{"formula": "ordered Ag₃In₀.₅Al₀.₅", "sg": "P4/mmm", "case": "Cd substituting for Ag (Cd_Ag) (next to 8 Ag, 2 Al and 2 In), on 1 of 24 sublattice sites", "xc": "PBEsol", "density of states within about 0.4 eV of the Fermi energy [states/eV per atom]": 0.285}
{"formula": "Li8Ba2Bi3Sb", "sg": "Pm", "xc": "PBEsol", "E_form [eV per atom]": -0.73}
{"formula": "Ga3BP4", "sg": "P-4m2", "case": "Cd substituting for Ga (site 2 of 2), 1 in 12", "xc": "HSE06", "calculated widest gap in the density of states around EF [eV]": 0.749, "calculated HOMO-LUMO energy gap ΔEHL [eV]": 0.000, "largest local spin magnetic moment μ_spin [μB]": 0.103}
{"formula": "Zr₃C₂", "sg": "R-3m", "case": "(11-20)-oriented surface, 6.6 Å thick film", "xc": "r2SCAN", "⟨dNN⟩ [Å]": 2.168, "slab thickness between the outermost nuclei [Å]": 4.892, "smallest interatomic separation [Å]": 2.097}
{"formula": "PdGaAl", "sg": "I4mm", "case": "(100) surface, 10.0 Å film", "xc": "LDA", "density of states within about 0.2 eV of the Fermi energy [states/eV per atom]": 0.256}
{"formula": "GaB₄P₅", "sg": "R3m", "xc": "r2SCAN", "density of states within about 0.4 eV of the Fermi energy [states/eV per atom]": 0.069}
{"formula": "TiMo3Se2Te6", "sg": "P3m1", "case": "neutral Te vacancy (site 3 of 6), 36-atom cell, from the pure elements", "xc": "LDA", "remark": "doubtful: it includes the strain energy of another functional's geometry", "formation enthalpy [eV]": 2.90}
{"formula": "InPd₃Nb₁₂", "sg": "Pmmm", "case": "neutral vacant Nb site (Vac_Nb) (site 5 of 5), 32-atom supercell", "xc": "PBEsol", "density of states within about 0.4 eV of the Fermi energy [states/eV per atom]": 1.034}
{"formula": "Al₂Ga₂As₃Sb", "sg": "Cm", "case": "neutral vacant Sb site (Vac_Sb) (site 1 of 2), pure-element reservoirs, 48-atom supercell", "xc": "HSE06", "remark": "doubtful: it includes the strain energy of another functional's geometry", "formation enthalpy [eV]": 2.99}
{"formula": "MoSnPtS₆", "sg": "P312", "xc": "rVV10", "second-order elastic constant C33 [GPa]": 34.91, "second-order elastic constant C44 [GPa]": 8.84, "Voigt-Reuss-Hill Poisson ratio ν_VRH": 0.279}
{"formula": "NiPt₅Ge₃", "sg": "Cm", "xc": "HSE06", "density of states within about 0.4 eV of the Fermi energy [states/eV per atom]": 0.189}
{"formula": "Ni₂CoIr₁₂", "sg": "I4/m", "xc": "PET-OMat-S (machine-learned potential)", "arithmetic mean of the Voigt and Reuss shear moduli [GPa]": 170.0, "modulus of elasticity (Hill average) [GPa]": 428.9, "second-order elastic constant C11 [GPa]": 494.9, "second-order elastic constant C12 [GPa]": 198.6, "second-order elastic constant C13 [GPa]": 211.5, "second-order elastic constant C33 [GPa]": 462.5}
{"formula": "indium orthovanadate-V", "xc": "PBEsol+DMFT", "long-time d-shell moment in the paramagnet (maximum over sites) [μB]": 0.019, "highest instantaneous on-site magnetic moment of the d electrons [μB]": 1.454}
{"formula": "RbNa2SbO4", "sg": "I-42m", "case": "(100) surface, 14.9 Å film", "xc": "r2SCAN", "EA [eV]": 3.61}
{"formula": "TaPt₃TeSe₇", "sg": "Pm", "case": "sheet, layer count 2", "xc": "rVV10", "cleavage energy [J/m2]": 0.47}
{"formula": "ordered WGe₀.₈Si₁.₂", "sg": "I4mm", "case": "Bi substituting for Ge (Bi_Ge) (site 3 of 4), 12.5% Bi-doped", "xc": "PBEsol", "density of states within about 0.4 eV of the Fermi energy [states/eV per atom]": 0.220}